DFT (PBEsol) gives Ba4ZnAl [P4/mmm] a lowest zone-centre optic mode frequency (negative when imaginary) of 25.27 cm⁻¹, a phonon-limited basal-plane resistivity at 300 K of 38.24 μΩ-cm, a ρ_ph(300 K) along c of 137.0 μΩ-cm, an electron-phonon interaction constant lambda of 0.340 and an electron mean free path at 300 K of 5.365 nm.
r2SCAN meta-GGA gives Ti2SnC [R3m] (remark: without LO-TO splitting) a highest Γ-point phonon frequency of 610 cm⁻¹.